Computed values

Task: estimate the r²SCAN on HSE06 geometries result for the Zr-Zr pair (Zr_Al–Zr_Al) in sapphire (Al2O3) (charge -1, spin 1/2, about Ci symmetry, nucleus: Al with 6 O at 1.83 to 2.11 Å, 2.77 Å from the atom with the most spin, mean of 2 alike) (remark: the isotropic part lacks core polarization).
Answer: ²⁷Al isotropic hyperfine coupling constant 5.63 MHz and ²⁷Al anisotropic hyperfine constant b (A∥ = a + 2b) 0.71 MHz

Q: What does PBEsol give for SiC (P63mc) (6H polytype, in tension along [2-1-10], other stresses relaxed) (remark: not checked against measurements)?
A: The nominal tensile strain at the stress maximum is 30 %.

Task: estimate the HSE06-D3(BJ)//r²SCAN+rVV10 result for the etch step COF2(g) → COF (on 1 O and 1 Ti) + F (on 1 Ti) (COF2 breaking its C-F bond) on pristine (001) facet of anatase TiO2 (surface unit cell of 1.28 nm²) (remark: not checked against measurements; the surface is metastable, as it has a lower form).
Answer: reaction energy with the separated reactants as the zero of energy -2.95 eV

Q: What does rev-vdW-DF2 give for RuCp2 adsorbed on Ru(10-15) precovered with 8.9 O per nm² (1.69 nm² cell) (remark: the layer rearranges into a higher form than its reference, and a lower one may exist; an adsorbate's ring lies on the surface, and has nearly left its metal; the layer has a lower arrangement that the search missed; the search may have missed a lower arrangement of the layer)?
A: The Bader charge on the adsorbate (net) is -0.12 e, the work function change upon adsorption, ΔΦ is -0.79 eV and the highest unscaled harmonic adsorbate frequency ω_max is 3136 cm⁻¹.

Task: estimate the r2SCAN result for interstitial H in amorphous In-Al oxide (In:Al = 2:1) (mean over sites) (remark: a learned potential made the glass; not checked against measurements; the RPA puts such levels lower in energy; some of its traps are shallow in r2SCAN, and may ionise in a larger cell).
Answer: (+1/−1) thermodynamic transition level below the conduction band edge -0.69 eV and energy separation EC − ET for the +1/-1 transition, each charge state having made any downhill hop -0.68 eV

Task: estimate the optB88-vdW//rev-vdW-DF2 result for CHC(C)OH* → CHC(C)O* + H* on Ir(100) (remark: not checked against measurements).
Answer: reaction energy at infinite separation of the adsorbed species -0.08 eV

Q: What does CCSD(T) with measured sublimation enthalpies and rev-vdW-DF2's formation energy of the solid give for the reaction 3 MoBr4(g) + 13 SiCl4(g) + 8 H2(g) -> Mo3Si(s) + 12 SiBrCl3(g) + 16 HCl(g), per formula unit of Mo3Si?
A: The heat of reaction at 298 K (ΔH) is 1.77 eV.

Q: What does LDA on r²SCAN+rVV10 geometries give for a short-circuited capacitor of wurtzite Al0.67Sc0.33N (0001) between a Mo(110) bottom electrode and a W(110) top electrode (8 cation planes thick, ordered alloy with zigzag chains of the rarer cation, bcc Mo and bcc W strained to fit the film, abrupt single-domain model, polarized toward the top interface) (remark: the same calculation in HSE06 missed its lab check)?
A: The electron barrier height for polarization directed away from the interface is 0.82 eV, the conduction-band offset from the electrode Fermi level (P toward the interface) is 1.18 eV, the hole barrier height for polarization directed away from the interface is 2.00 eV and the p-type SBH (polarization into the interface) is 1.64 eV.

Task: estimate the r²SCAN+rVV10 result for a neutral Te atom on Ge's site in chlorine-covered germanium (001) 2×1 surface (surface cell area 1.28 nm²) (remark: this method missed its lab check).
Answer: segregation energy, layer 9 → top layer, referenced to ½ Cl2 for the Cl released from that site, negative if favourable -0.33 eV

Q: What does ωB97M-V/SMD//B3LYP-D4 give for the aqueous cleavage of the Sn-O bond of Sn(CH3)2(OH)-OSn(OH)2CH3 (a cluster model of a tin-oxo resist) by water (model with 3 extra explicit waters, bond hydrolysis in pure water) (remark: this method missed its lab check; rough, as its top isn't a saddle; the metal has fewer neighbors than in many solids, so may react far more easily than its film; the metal may hold too few waters; ωB97M-V's barriers on metals are below measured ones; forms with a further bridge, which can be much lower, were left out)?
A: The gas-phase electronic energy term in the Gibbs free energy barrier ΔG‡ at 25 °C is 67.2 kJ mol⁻¹, the ΔΔG‡_solv (continuum model, 25 °C) is -33.5 kJ mol⁻¹, the ZPE correction to the activation free energy at 25 °C is -5.0 kJ mol⁻¹, the thermal enthalpy component of the free energy barrier at 25 °C is 0.0 kJ mol⁻¹ and the ΔG‡ − ΔH‡ at 25 °C (entropic term, −TΔS‡) is -2.4 kJ mol⁻¹.

Q: What does r²SCAN ΔSCF on r²SCAN+rVV10 geometries give for a C atom (bonded to 2 N, and to Zr of the surface) of intact adsorbed 1,3-dimethylimidazol-2-ylidene on hydroxylated monoclinic ZrO2(-111), with 4.5 bridging OH per nm² (coverage 0.75 per nm²) (remark: not checked against measurements; a bond of the surface opens)?
A: The C 1s core-level shift vs. C bonded to 2 N in gas-phase 1,3-dimethylimidazol-2-ylidene is 0.33 eV, the initial-state part of the C 1s shift (relative to C bonded to 2 N in gaseous IMe) is 1.62 eV and the final-state (screening) part of the C 1s shift (relative to C bonded to 2 N in gaseous IMe) is -1.29 eV.

Q: What does r²SCAN + Landauer transport give for P substituting for Ni at the Σ7 (321)[-111] symmetric tilt grain boundary in CsCl-type NiAl (1.09 solute atoms per nm²) (remark: this method missed its lab check on pure metals' clean boundaries; may not be converged)?
A: The solute-induced increase in specific grain boundary resistance is 0.219 fΩ m², the specific resistance is 0.958 fΩ m², the mean electron reflection probability is 50.0 % and the conductance per area from the Landauer formula is 0.5218 ×10¹⁵ S/m².